Calculated properties

Formula, System, Functional, Remark, ²H C_Q [MHz], Quadrupolar asymmetry
amorphous InGaZnO4, "H atom (neighbours Ga at 1.76 Å (which has 4 O), In at 1.97 Å (5 O); nearest O at 2.47 and 2.51 Å) at interstitial H (charge -1; as H on metal; nearest metals Ga at 1.8 Å, In at 2.0 Å, Ga at 2.9 Å, In at 2.9 Å and In at 3.0 Å)", r²SCAN, "such values missed their lab check, which had only other elements; a learned potential made the glass; usually not the lowest form at this charge", 0.050, 0.20